Co2ZrO4 in P4_1, no. 76 was studied in r²SCAN, where its net moment equals 0.00 μB/atom.
Within WC, MoCo2Si in Fm-3m, no. 225 (on the lattice of CrCo2Si) is found to have a net moment of 0.35 μB/atom.
Mg4MnO5 in I4/mmm, no. 139 (+2% biaxial strain in the (001) plane) was studied in PBE, where its net moment equals 0.49 μB/atom.
Within PBE+U, Ca4MnV3O13 in R3m is found to have a net moment of 0.19 μB/atom.